Simulation summary

With r²SCAN+rVV10, we obtain for 4-layer GaS with AbbA CaaC BccB CbbC stacking (site order: bottom to top, uppercase = anion) a perpendicular separation of neighbouring atomic planes across the gap between layers 1 and 2 from the bottom of 3.186 angstrom, a perpendicular separation of neighbouring atomic planes across the gap between layers 2 and 3 from the bottom of 3.181 angstrom and a perpendicular separation of neighbouring atomic planes across the gap between layers 3 and 4 from the bottom of 3.208 angstrom.